Calculated properties

With r2SCAN, we obtain for the (11-1) surface plane of FeNiSb4 (P2_1/c) a γ_surf of 0.88 J m-2.

Calculations on the (001) surface plane of Ca3Pd2Ga9 (Immm) with r2SCAN+rVV10 yield a γ_surf of 1.20 J m-2.

With r2SCAN+rVV10, we obtain for the (110) surface plane of AgAu7 (Fm-3m) a γ_surf of 1.39 J m-2.

With r2SCAN, we obtain for the (100) surface of Sc2GeO5 (C2/c) a γ_surf of 1.10 J m-2.